{"formula": "hydroxylated (0001) surface of hexagonal La2O3 with 10.0 OH groups per nm²", "case": "MoCl5 adsorbed on a full inhibitor layer of aniline (bound by aniline + OH* → C6H6N* + H2O; 3.3 per nm²), 1.20 nm² surface unit cell", "xc": "transition-state theory on optB88-vdW//r2SCAN+rVV10", "remark": "not checked against measurements; the adsorbed precursor is ionized, so this holds only at about one per cell; the slab has a lower form; the surface has many forms, and lower ones may exist; with estimated vibrations", "Arrhenius activation energy for molecular desorption (400 °C) [eV]": 0.95, "common logarithm of k_des in s⁻¹ for the molecularly adsorbed species leaving intact at 250 °C": 7.4, "common logarithm of k_des in s⁻¹ for the molecularly adsorbed species leaving intact at 400 °C": 9.4, "common logarithm of k_des in s⁻¹ for the molecularly adsorbed species leaving intact at 550 °C": 10.7}
{"formula": "bare Co(0001) surface", "case": "(1,3-cyclohexadiene)(p-cymene)ruthenium adsorbed, 1.47 nm² surface unit cell", "xc": "transition-state theory on rev-vdW-DF2//r2SCAN+rVV10", "remark": "this method missed its lab check on desorption; a lower, reacted state exists", "Arrhenius activation energy for molecular desorption (250 °C) [eV]": 1.17, "common logarithm of k_des in s⁻¹ for the molecularly adsorbed species leaving intact at 150 °C": 4.9, "common logarithm of k_des in s⁻¹ for the molecularly adsorbed species leaving intact at 250 °C": 7.6, "common logarithm of k_des in s⁻¹ for the molecularly adsorbed species leaving intact at 350 °C": 9.3, "common logarithm of k_des in s⁻¹ for the molecularly adsorbed species leaving intact at 450 °C": 10.6}
{"formula": "clean TiN(100) surface", "case": "MoO2Cl2 adsorbed on a full inhibitor layer of 1,3-diisopropylimidazol-2-ylidene (bound by IiPr → C9H15N2* + ½ H2; 1.7 per nm²), less one molecule per cell,, 1.78 nm² surface unit cell", "xc": "transition-state theory on r2SCAN+rVV10", "remark": "not checked against measurements; its electronic state is in doubt; with estimated vibrations", "Arrhenius activation energy for molecular desorption (400 °C) [eV]": 5.07, "log10 of the desorption prefactor of the molecularly adsorbed species in s⁻¹ at 400 °C": 19.1, "common logarithm of k_des in s⁻¹ for the molecularly adsorbed species leaving intact at 250 °C": -29.7, "common logarithm of k_des in s⁻¹ for the molecularly adsorbed species leaving intact at 400 °C": -18.8, "common logarithm of k_des in s⁻¹ for the molecularly adsorbed species leaving intact at 550 °C": -11.9}
{"formula": "Si(100)-(2×1) with one Si–OH and one Si–H per dimer and all Si–OH sites along the same edge of the row", "case": "(cyclopentadienyl)tris(dimethylamido)hafnium adsorbed, 1.18 nm² surface unit cell", "xc": "transition-state theory on HSE06-D3(BJ)//r2SCAN+rVV10", "remark": "not checked against measurements", "Arrhenius activation energy for molecular desorption (250 °C) [eV]": 0.95, "common logarithm of k_des in s⁻¹ for the molecularly adsorbed species leaving intact at 150 °C": 9.3, "common logarithm of k_des in s⁻¹ for the molecularly adsorbed species leaving intact at 250 °C": 11.5, "common logarithm of k_des in s⁻¹ for the molecularly adsorbed species leaving intact at 350 °C": 12.9}
{"formula": "amorphous MoO3 with 4.1 OH per nm² (a model of molybdenum's native oxide), carrying the product of O-H* + Ru(EtCp)2 → O-Ru(EtCp)* + EtCpH", "case": "H2 adsorbed, 1.46 nm² cell", "xc": "transition-state theory on rev-vdW-DF2//r2SCAN+rVV10", "remark": "not checked against measurements; one patch of a glass that a learned potential made; the reference surface relaxed to a lower form", "Arrhenius activation energy for molecular desorption (250 °C) [eV]": 0.01, "common logarithm of k_des in s⁻¹ for the molecularly adsorbed species leaving intact at 150 °C": 12.5, "common logarithm of k_des in s⁻¹ for the molecularly adsorbed species leaving intact at 250 °C": 12.5, "common logarithm of k_des in s⁻¹ for the molecularly adsorbed species leaving intact at 350 °C": 12.5, "common logarithm of k_des in s⁻¹ for the molecularly adsorbed species leaving intact at 450 °C": 12.5}
{"formula": "bare W(110) surface", "case": "tetraisopropoxohafnium adsorbed on a full inhibitor layer of aniline (bound by aniline → C6H6N* + ½ H2; 2.7 per nm²), less one molecule per cell,, 1.48 nm² surface unit cell", "xc": "transition-state theory on r2SCAN+rVV10", "remark": "not checked against measurements; with estimated vibrations", "Arrhenius activation energy for molecular desorption (250 °C) [eV]": 1.52, "log10 of the desorption prefactor of the molecularly adsorbed species in s⁻¹ at 250 °C": 22.6, "common logarithm of k_des in s⁻¹ for the molecularly adsorbed species leaving intact at 150 °C": 4.4, "common logarithm of k_des in s⁻¹ for the molecularly adsorbed species leaving intact at 250 °C": 7.9, "common logarithm of k_des in s⁻¹ for the molecularly adsorbed species leaving intact at 350 °C": 10.3}
{"formula": "bare c-TaN(100) (distorted)", "case": "MoCl5 adsorbed, 1.54 nm² surface unit cell", "xc": "transition-state theory on r2SCAN+rVV10", "remark": "not checked against measurements; a structure isn't fully relaxed; includes a rearrangement of the surface; the ideal slab's distortion is peculiar to this cell", "Arrhenius activation energy for molecular desorption (250 °C) [eV]": 8.14, "log10 of the desorption prefactor of the molecularly adsorbed species in s⁻¹ at 250 °C": 19.4, "common logarithm of k_des in s⁻¹ for the molecularly adsorbed species leaving intact at 150 °C": -77.6, "common logarithm of k_des in s⁻¹ for the molecularly adsorbed species leaving intact at 250 °C": -59.0, "common logarithm of k_des in s⁻¹ for the molecularly adsorbed species leaving intact at 350 °C": -46.4, "common logarithm of k_des in s⁻¹ for the molecularly adsorbed species leaving intact at 450 °C": -37.4}
{"formula": "bare Ru(0001)", "case": "Co(CO)3(NO) adsorbed, 1.01 nm² cell", "xc": "transition-state theory on optB88-vdW//r2SCAN+rVV10", "remark": "not checked against measurements", "Arrhenius activation energy for molecular desorption (250 °C) [eV]": 3.35, "common logarithm of k_des in s⁻¹ for the molecularly adsorbed species leaving intact at 150 °C": -19.9, "common logarithm of k_des in s⁻¹ for the molecularly adsorbed species leaving intact at 250 °C": -12.2, "common logarithm of k_des in s⁻¹ for the molecularly adsorbed species leaving intact at 350 °C": -7.1, "common logarithm of k_des in s⁻¹ for the molecularly adsorbed species leaving intact at 450 °C": -3.4}
{"formula": "monoclinic HfO2(-111) hydroxylated to 2.3 OH/nm² at terminal sites and 2.3 OH/nm² at bridging sites", "case": "MoO2Cl2 adsorbed on a full inhibitor layer of butanethiol (bound by BuSH + OH* → C4H9S* + H2O; 3.8 per nm²), 1.31 nm² surface unit cell", "xc": "transition-state theory on r2SCAN+rVV10", "remark": "not checked against measurements; with estimated vibrations", "Arrhenius activation energy for molecular desorption (400 °C) [eV]": 1.07, "log10 of the desorption prefactor of the molecularly adsorbed species in s⁻¹ at 400 °C": 17.1, "common logarithm of k_des in s⁻¹ for the molecularly adsorbed species leaving intact at 250 °C": 6.8, "common logarithm of k_des in s⁻¹ for the molecularly adsorbed species leaving intact at 400 °C": 9.1, "common logarithm of k_des in s⁻¹ for the molecularly adsorbed species leaving intact at 550 °C": 10.5}
{"formula": "bare Mo(110) surface", "case": "MoF6 adsorbed on a full inhibitor layer of butanethiol (bound by BuSH → C4H9S* + ½ H2; 5.9 per nm²), less one molecule per cell,, 1.54 nm² surface unit cell", "xc": "transition-state theory on optB88-vdW//r2SCAN+rVV10", "remark": "not checked against measurements; with estimated vibrations", "Arrhenius activation energy for molecular desorption (400 °C) [eV]": 1.96, "common logarithm of k_des in s⁻¹ for the molecularly adsorbed species leaving intact at 250 °C": -2.7, "common logarithm of k_des in s⁻¹ for the molecularly adsorbed species leaving intact at 400 °C": 1.6, "common logarithm of k_des in s⁻¹ for the molecularly adsorbed species leaving intact at 550 °C": 4.2}
{"formula": "wurtzite CoO(0001) with 5.7 bridging OH per nm² (a model of cobalt's native oxide), carrying the product of Ru(EtCp)2 → C14H17Ru* + H* (by C-H scission, and then H2O leaves to the gas, taking the surface's OH with it)", "case": "H2 adsorbed, 1.40 nm² cell", "xc": "transition-state theory on HSE06-D3(BJ)//r2SCAN+rVV10", "remark": "not checked against measurements; the precursor's own reaction is doubtful", "Arrhenius activation energy for molecular desorption (250 °C) [eV]": 0.03, "common logarithm of k_des in s⁻¹ for the molecularly adsorbed species leaving intact at 150 °C": 12.3, "common logarithm of k_des in s⁻¹ for the molecularly adsorbed species leaving intact at 250 °C": 12.4, "common logarithm of k_des in s⁻¹ for the molecularly adsorbed species leaving intact at 350 °C": 12.4, "common logarithm of k_des in s⁻¹ for the molecularly adsorbed species leaving intact at 450 °C": 12.4}
{"formula": "bare Cu(111) surface", "case": "bis(N,N'-diisopropylacetamidinato)manganese adsorbed, 1.48 nm² surface unit cell", "xc": "transition-state theory on rev-vdW-DF2//r2SCAN+rVV10", "remark": "this method missed its lab check on desorption; crowded by its periodic images; the adsorbed molecule has a nearly broken bond", "Arrhenius activation energy for molecular desorption (250 °C) [eV]": 1.80, "common logarithm of k_des in s⁻¹ for the molecularly adsorbed species leaving intact at 150 °C": 1.0, "common logarithm of k_des in s⁻¹ for the molecularly adsorbed species leaving intact at 250 °C": 5.2, "common logarithm of k_des in s⁻¹ for the molecularly adsorbed species leaving intact at 350 °C": 7.9, "common logarithm of k_des in s⁻¹ for the molecularly adsorbed species leaving intact at 450 °C": 9.9}